According to r2SCAN+rVV10, NdYSbTe$_{3}$ (Pm, No. 6) has a ρ$_{calc}$ of 6.97 g/cm^3, a formation energy with respect to competing phases of 25 meV/atom and a Fermi-level density of states of 0.13 per eV per atom.

According to DFT (PBEsol), MgRh4Al3 (Im-3m) has a ρ$_{calc}$ of 8.03 g/cm^3 and a Fermi-level density of states of 0.19 per eV per atom.

According to r2SCAN+rVV10, zirconium(II) iodide (R3m, No. 160) has a ρ$_{calc}$ of 6.18 g/cm^3, a formation energy with respect to competing phases of 24 meV/atom and a cohesive energy per atom of 3.99 eV/atom.

According to rev-vdW-DF2, BeCN$_{2}$ (I-4m2, No. 119) has a ρ$_{calc}$ of 2.15 g/cm^3 and a formation energy with respect to competing phases of -20 meV/atom.

At the DFT (r2SCAN) level, Re$_{3}$BeAlSi$_{4}$ (I4mm, No. 107) shows a ρ$_{calc}$ of 10.28 g/cm^3, a cohesive energy per atom of 5.85 eV/atom and a Fermi-level density of states of 0.02 per eV per atom.

At the DFT (r2SCAN) level, PtGeP (P2$_{1}$3, No. 198) shows a ρ$_{calc}$ of 9.67 g/cm^3, a formation energy with respect to competing phases of 123 meV/atom, a cohesive energy per atom of 4.76 eV/atom and a Fermi-level density of states of 0.65 per eV per atom.

At the DFT (r2SCAN) level, OsAsP (Pmn2$_{1}$, No. 31) shows a ρ$_{calc}$ of 10.31 g/cm^3, a formation energy with respect to competing phases of 3 meV/atom and a cohesive energy per atom of 5.23 eV/atom.

According to DFT (r2SCAN), PrZr3F15 (R3m) has a ρ$_{calc}$ of 4.26 g/cm^3 and a formation energy with respect to competing phases of 16 meV/atom.

According to DFT (r2SCAN), NiGeSe (P21/c) has a ρ$_{calc}$ of 6.98 g/cm^3, a formation energy with respect to competing phases of -22 meV/atom, a cohesive energy per atom of 4.01 eV/atom and a Fermi-level density of states of 0.13 per eV per atom.

According to DFT (r2SCAN), SrCdSn$_{2}$O$_{6}$ (R3, No. 146) has a ρ$_{calc}$ of 6.89 g/cm^3, a formation energy with respect to competing phases of 37 meV/atom and a cohesive energy per atom of 4.67 eV/atom.

According to DFT (r2SCAN), NiAsP (P2$_{1}$3, No. 198) has a ρ$_{calc}$ of 6.24 g/cm^3, a formation energy with respect to competing phases of 32 meV/atom, a cohesive energy per atom of 3.96 eV/atom and a Fermi-level density of states of 0.14 per eV per atom.

According to DFT (r2SCAN), NiPo$_{2}$ (P-3m1, No. 164) has a ρ$_{calc}$ of 10.17 g/cm^3, a formation energy with respect to competing phases of -43 meV/atom, a cohesive energy per atom of 3.08 eV/atom and a Fermi-level density of states of 0.57 per eV per atom.

At the DFT (r2SCAN) level, ThRu$_{3}$B$_{2}$ (P6/mmm, No. 191) shows a ρ$_{calc}$ of 11.41 g/cm^3, a formation energy with respect to competing phases of 19 meV/atom, a cohesive energy per atom of 6.73 eV/atom and a Fermi-level density of states of 0.65 per eV per atom.

At the DFT (r2SCAN) level, AuZn$_{2}$ (Cmcm, No. 63) shows a ρ$_{calc}$ of 11.98 g/cm^3, a formation energy with respect to competing phases of 4 meV/atom, a cohesive energy per atom of 2.31 eV/atom and a Fermi-level density of states of 0.24 per eV per atom.

According to r2SCAN+rVV10, Rb2MgGeCl6 (Pmc21, No. 26) has a ρ$_{calc}$ of 3.00 g/cm^3 and a cohesive energy per atom of 3.45 eV/atom.

At the rev-vdW-DF2 level, Pb$_{3}$Bi$_{2}$O$_{3}$ (P2$_{1}$/m, No. 11) shows a ρ$_{calc}$ of 8.89 g/cm^3 and a formation energy with respect to competing phases of 75 meV/atom.

According to r2SCAN+rVV10, YPt2 (Fd-3m) has a ρ$_{calc}$ of 14.39 g/cm^3, a formation energy with respect to competing phases of 34 meV/atom, a cohesive energy per atom of 6.69 eV/atom and a Fermi-level density of states of 0.45 per eV per atom.

At the DFT (r2SCAN) level, BaSb2Te2S2 (P21/m) shows a ρ$_{calc}$ of 4.90 g/cm^3, a formation energy with respect to competing phases of 30 meV/atom and a cohesive energy per atom of 3.35 eV/atom.

According to DFT (r2SCAN), KSr2Cu2I2 (P-6m2) has a ρ$_{calc}$ of 4.33 g/cm^3, a formation energy with respect to competing phases of 31 meV/atom, a cohesive energy per atom of 3.04 eV/atom and a Fermi-level density of states of 0.30 per eV per atom.

According to r2SCAN+U, LiAg2CoF6 (Fm-3m) (no spin) has a ρ$_{calc}$ of 5.87 g/cm^3.

According to DFT (r2SCAN), CoSc$_{7}$Cl$_{12}$ (R-3, No. 148) has a ρ$_{calc}$ of 2.84 g/cm^3, a formation energy with respect to competing phases of -50 meV/atom and a cohesive energy per atom of 4.50 eV/atom.

At the r2SCAN+rVV10 level, LiAg3Br4 (Pm-3m) shows a ρ$_{calc}$ of 5.82 g/cm^3, a formation energy with respect to competing phases of 16 meV/atom and a cohesive energy per atom of 2.88 eV/atom.

According to DFT (r2SCAN), BaIn2O4 (Fd-3m) has a ρ$_{calc}$ of 6.36 g/cm^3, a formation energy with respect to competing phases of 65 meV/atom and a cohesive energy per atom of 4.71 eV/atom.

According to DFT (r2SCAN), Ag$_{2}$HgAl$_{2}$Se$_{5}$ (Cm, No. 8) has a ρ$_{calc}$ of 5.62 g/cm^3, a formation energy with respect to competing phases of 32 meV/atom and a cohesive energy per atom of 3.22 eV/atom.